Simulation summary

formula & space group & case & functional & remark & result & measured \\
\hline
trigonal InGa4AlP6 & P3m1, No. 156 & neutral Ga-site vacancy (V_Ga) (site 2 of 4), 36-atom cell & DFT (r2SCAN) & doubtful & net magnetic moment of the simulation cell (spin only) 1 μB & - \\
monoclinic Co4PdPtNi8 & P2/m, No. 10 & - & EAM (force field) & - & shear sound speed (polycrystalline) 2.562 km/s; ΘD (elastic) 377.8 K & - \\
(100)-oriented orthorhombic NiGe surface & Pnma, No. 62 & 5.4 Å film & DFT (r2SCAN) & - & WF 4.6 eV & - \\
In4SnPb3 & I-42m & - & rev-vdW-DF2 & - & electronic density of states near the Fermi level (within about 0.4 eV) 0.535 states/eV per atom & - \\
monoclinic Sn2Ge6S3Se5 & Pm, No. 6 & - & rSCAN & - & directional harmonic mean hole mass ⟨1/mh*⟩⁻¹ 0.342 m_e & - \\
(10-11)-oriented trigonal SrAl2Si2 surface & P-3m1, No. 164 & 6.5 Å film & PET-OMAD-S (machine-learned potential) & - & surface energy 1.0 J/m² & - \\
6H-ZnS & - & neutral Zn-site vacancy (V_Zn) (site 2 of 3), 36-atom cell, S-rich & MACE-MPA-0 (machine-learned potential) & - & E_form 2.2 eV & - \\
(10-10)-oriented wurtzite InN surface & - & 15.3 Å film & DFT-PBEsol & - & ionization potential (IP) 5.2 eV & - \\
(110)-oriented orthorhombic Ba2PtH6 surface & Cmce, No. 64 & 8.2 Å film & DFT (r2SCAN) & - & electron affinity χ 1.5 eV & - \\
monoclinic InGaPAs & Cm, No. 8 & - & DFT-PBEsol & - & shortest interatomic distance 2.365 Å & - \\
Li3Zn2SbO6 & C2/m & (010) surface, 4.6 Å film & DFT-PBE & - & calculated energy band gap 2.1 eV & - \\
monoclinic MgZnBr4 & P2/m, No. 10 & 2D slab, 2 layers & PBE+D3(BJ) & doubtful & average electron effective mass 0.35 m_e & - \\
trigonal SrCa2Hg3 & P-3m1, No. 164 & - & MACE-MPA-0 (machine-learned potential) & - & Voigt–Reuss–Hill shear modulus 16.14 GPa; polycrystalline Young's modulus (Hill) 40.79 GPa; highest Gamma-point phonon wavenumber of the calculated cell 138.3 1/cm; excess enthalpy over a mechanical mixture of Pm-3m SrHg and Pm-3m CaHg 11.56 meV atom⁻¹; polycrystalline Poisson's ratio ν (Hill average) 0.264; longitudinal wave velocity of the polycrystalline aggregate 2.636 km/s & - \\
trigonal NbWSSe3 & P3m1, No. 156 & - & GFN1-xTB (tight binding) & - & electronic density of states near the Fermi level (within about 0.4 eV) 0.560 states/eV per atom & - \\
ZrTiN2 & P-6m2 & (11-20) surface, 7.6 Å film & DFT (r2SCAN) & - & WF 3.7 eV & - \\
osbornite (TiN) & - & neutral interstitial N (N_i), 32-atom cell & DFT-PBE & - & maximum displacement of a host atom from its unrelaxed position 0.647 Å & - \\
tetragonal Sr2ZrTiO6 & I4/m, No. 87 & - & DFT-PBE & - & lattice constant a 5.683 Å; c-axis lattice parameter 8.152 Å & - \\
orthorhombic SiGeO4 & C2221, No. 20 & - & DFT-PBEsol & - & ΔEf -2.3 eV atom⁻¹ & - \\
rock-salt ScAs & Fm-3m & neutral Cu interstitial, 32-atom cell, Sc-rich & DFT-PBEsol & - & E_form 0.8 eV & - \\
(010)-oriented ferroelectric orthorhombic HfO2 surface & - & 5.0 Å film & DFT (LDA) & - & electron affinity χ 4.3 eV & HfO2 (phase not stated): electron affinity 2.5 eV \\
Mn3Si & Fm-3m & (110) surface, 8.0 Å film & DFT (r2SCAN) & doubtful & WF 4.6 eV & - \\
Hg2STe & R3m & (11-20) surface, 4.4 Å film & DFT (LDA) & - & surface energy 0.2 J/m² & - \\
(10-10)-oriented hexagonal ZrSiC2 surface & P63mc, No. 186 & 14.2 Å film & DFT (r2SCAN) & - & electron affinity χ 2.8 eV & - \\
(100)-oriented tetragonal CeRu2Si2 surface & I4/mmm, No. 139 & 4.2 Å film & DFT-PBEsol & doubtful & largest single-site spin moment (m_max) 0.000 μB & - \\